compound; symmetry; system; theory; remark; result
formation of HCO* and H* from HCHO* on the Mo(110) slab with Cp preadsorbed at a surface density of 2.3 nm⁻²; -; 1.75 nm² cell; r2SCAN+rVV10//rev-vdW-DF2; "the same calculation in rev-vdW-DF2 missed its lab check on clean surfaces' barriers; any barrier to entering the layer is left out"; energy of the transition state relative to the gas-phase reactant -2.24 eV
bare monoclinic HfO2(001); -; "C atom (bonded to H, 2 C and Hf; one of 5 alike) of intact adsorbed HfCp(NMe2)3, coverage 0.95 per nm²"; PBEsol ΔSCF on r2SCAN+rVV10 geometries; "not checked against measurements; the surface is metastable, as it has a lower form; partly dissociated, with a bond stretched by over 18%; a bond of the surface opens"; core-level C 1s binding-energy shift (relative to C bonded to H, 2 C and Hf in gaseous HfCp(NMe2)3) -0.29 eV
HZO; Pc; nearest-neighbor Hᵢ–Ti_{Hf} pair, polar orthorhombic phase, Hf and Zr in alternate (001) planes, charge 0, C1 symmetry, atom: the defect's H, with 1 O, 1 Ti and 1 Zr as neighbours; r2SCAN; -; "distance H···O (to the nearest acceptor that the O-H faces) 2.09 Å; distance O···O (to the nearest acceptor that the O-H faces) 2.78 Å; angle O-H···O (to the nearest acceptor that the O-H faces) 127 degrees"
monoclinic gallia; -; nearest-neighbor S_{O}–Li_{Ga} pair, charge +1, spin 1/2, on the Ga site with 4 O at a mean 1.84 Å and the O site with 3 Ga at a mean 1.91 Å, about C1 symmetry, nucleus: O with 3 Ga at 1.84 to 1.90 Å, 3.22 Å from the atom with the most spin; HSE06; this charge is never the stable one; net p spin on the atom (in its PAW sphere) 0.015 electrons
otherwise clean InAs(001)-β2(2×4); -; "reaction PH3(g) + CH3* → PH2* + CH4(g) (exchange with a surface group; the molecule's H atom bonds to the surface group's C atom, and the rest of the molecule stays on the surface) at a surface In atom at the trench's edge, a neighbouring As bears H, 2.96 nm² cell"; transition-state theory on rev-vdW-DF2//r2SCAN+rVV10; not checked against measurements; "log10 of the rate of crossing the barrier in s⁻¹ (from the gas at 1 Torr, per free site, 400 °C) -2.6; log10 of the rate of crossing the barrier in s⁻¹ (from the gas at 1 Torr, per free site, 550 °C) -1.7; log10 of the rate of crossing the barrier in s⁻¹ (from the gas at 1 Torr, per free site, 700 °C) -1.1; log10 of the rate constant of crossing the barrier in s⁻¹ (from the adsorbed state, 400 °C) 4.3; log10 of the rate constant of crossing the barrier in s⁻¹ (from the adsorbed state, 550 °C) 5.8; log10 of the rate constant of crossing the barrier in s⁻¹ (from the adsorbed state, 700 °C) 6.7"
gaseous Te(CF3)2; -; name: bis(trifluoromethyl)tellurium; G0W0@ωB97X-D3(BJ)//ωB97X-D3(BJ); -; binding energy of occupied level 1 (counted from the highest, with levels of like energy grouped) 9.5 eV
vanadium trialuminide; I4/mmm; D022 structure, in tension along [001], other stresses relaxed; r2SCAN; "run without spin, though a magnetic state lies lower at the highest stress; past the first instability in r2SCAN"; volume change (at 32.5% tensile strain) 27.9 %
baddeleyite (zirconium oxide); -; nearest-neighbor V_{O}–Nb_{Zr} pair, charge -1, spin 1, on the O site with 4 Zr at a mean 2.21 Å, about C1 symmetry, nucleus: O with 3 Zr at 2.17 to 2.19 Å and 1 Nb at 2.24 Å, 2.24 Å from the atom with the most spin; HSE06; -; "principal ¹⁷O hyperfine value (smallest in size) 0.74 MHz; principal ¹⁷O hyperfine value (middle in size) -2.16 MHz; principal ¹⁷O hyperfine value (largest in size) 5.01 MHz; core-polarization part of the isotropic ¹⁷O hyperfine coupling 0.94 MHz"